DFT results

amorphous Si3N4 with 4.3 NH2 and 4.3 NH per nm², carrying the product of Ru(dmbd)(CO)3 → Ru(dmbd)(CO)2* + CO, reaction Ru(dmbd)(CO)2* + H2 → RuH(CO)2(dmbd·H)*, 1.16 nm² cell, gas at 10 Pa by transition-state theory on r2SCAN+rVV10 (remark: not checked against measurements; a higher saddle may lie on the way; its edge-sharing tetrahedra may be unusually reactive; one patch of a glass that a learned potential made; the slab has a lower form) => lg(A/s⁻¹) for the forward reaction of the adsorbed reactant, T = 250 °C 10.7, log10 of the rate constant from the adsorbed state in s⁻¹ at 250 °C 2.1
clean (0001) facet of Ru, reaction phenol → C6H5O* + H* (by C-H scission), at a gas pressure of 10 Pa, in a 1.01 nm² simulation cell by transition-state theory on r2SCAN+rVV10 (remark: this method missed its lab check on sticking probabilities; with estimated vibrations) => lg(A/s⁻¹) for the forward reaction of the adsorbed reactant, T = 250 °C 12.8, log10 of the rate constant from the adsorbed state in s⁻¹ at 250 °C 6.0
silicon (100) surface, 2×1 dimer reconstruction, with one hydrogen atom on each dimer atom, reaction Si-H* + GeH4 → Si-GeH3* + H2, at a gas pressure of 10 Pa, in a 1.18 nm² simulation cell by transition-state theory on r2SCAN+rVV10 (remark: this method missed its lab check on sticking probabilities; a lower path may exist; with estimated vibrations) => lg(A/s⁻¹) for the forward reaction of the adsorbed reactant, T = 250 °C 12.3, log10 of the rate constant from the adsorbed state in s⁻¹ at 250 °C -9.5
clean (110) facet of W, reaction Hf(MeCp)2Me(OMe) → Hf(MeCp)2(OMe)* + Me* (Hf(MeCp)2Me(OMe) = methoxo(methyl)bis(methylcyclopentadienyl)hafnium) at a full inhibitor layer of acetic acid (bound by AcOH → C2H3O2* + ½ H2; 7.4 per nm²), less one molecule per cell,, at a gas pressure of 10 Pa, in a 1.48 nm² simulation cell by transition-state theory on r2SCAN+rVV10 (remark: not checked against measurements; from a constrained structure, not a true saddle; the inhibitors move aside, over an unknown barrier; with estimated vibrations) => lg(A/s⁻¹) for the forward reaction of the adsorbed reactant, T = 250 °C 9.7, log10 of the rate constant from the adsorbed state in s⁻¹ at 250 °C -26.9
amorphous TiO2 surface bearing 4.1 OH groups per nm², reaction [C6H5N]H* + Ti(NMe2)4 → [C6H5N]Ti(NMe2)3* + HNMe2 (Ti(NMe2)4 = tetrakis(dimethylamido)titanium) at a full inhibitor layer of aniline (bound by aniline + OH* → C6H6N* + H2O; 2.7 per nm²), at a gas pressure of 10 Pa, in a 1.46 nm² simulation cell by transition-state theory on r2SCAN+rVV10 (remark: not checked against measurements; one patch of a glass that a learned potential made; with estimated vibrations) => lg(A/s⁻¹) for the forward reaction of the adsorbed reactant, T = 250 °C 8.1, log10 of the rate constant from the adsorbed state in s⁻¹ at 250 °C -1.7
amorphous SiO2 surface bearing 4.1 OH groups per nm², reaction O-H* + Ru(PhEt)(Et-chd) → O-Ru(PhEt)(Et-chd·H)* (Ru(PhEt)(Et-chd) = (1-ethyl-1,4-cyclohexadiene)(ethylbenzene)ruthenium) at a full inhibitor layer of acetic acid (bound by AcOH + OH* → C2H3O2* + H2O; 3.4 per nm²), at a gas pressure of 10 Pa, in a 1.45 nm² simulation cell by transition-state theory on r2SCAN+rVV10 (remark: not checked against measurements; a spectator ligand has slipped on or left its metal; an unconfirmed saddle; one patch of a glass that a learned potential made; the slab has a lower form; with estimated vibrations) => lg(A/s⁻¹) for the forward reaction of the adsorbed reactant, T = 250 °C 13.0, log10 of the rate constant from the adsorbed state in s⁻¹ at 250 °C -13.7
amorphous HfO2 surface bearing 6.7 OH groups per nm², reaction [C4H4N]* + Hf(NMe2)4 → NMe2* + [C4H4N]Hf(NMe2)3 (Hf(NMe2)4 = tetrakis(dimethylamido)hafnium) at a full inhibitor layer of pyrrole (bound by pyrrole + OH* → C4H4N* + H2O; 3.3 per nm²), at a gas pressure of 10 Pa, in a 1.19 nm² simulation cell by transition-state theory on r2SCAN+rVV10 (remark: not checked against measurements; from a constrained structure, not a true saddle; one patch of a glass that a learned potential made; the constraint may raise the top; with estimated vibrations) => lg(A/s⁻¹) for the forward reaction of the adsorbed reactant, T = 250 °C 7.7, log10 of the rate constant from the adsorbed state in s⁻¹ at 250 °C -6.4
bare Mo(110), reaction [C5H4N]* + Hf(NMe2)4 → NMe2* + [C5H4N]Hf(NMe2)3* (Hf(NMe2)4 = tetrakis(dimethylamido)hafnium) at a full inhibitor layer of pyridine (bound by pyridine → C5H4N* + ½ H2; 4.6 per nm²), 1.54 nm² cell, gas at 10 Pa by transition-state theory on r2SCAN+rVV10 (remark: not checked against measurements; a structure isn't fully relaxed; from a constrained structure, not a true saddle; with estimated vibrations) => lg(A/s⁻¹) for the forward reaction of the adsorbed reactant, T = 250 °C 9.1, log10 of the rate constant from the adsorbed state in s⁻¹ at 250 °C -23.4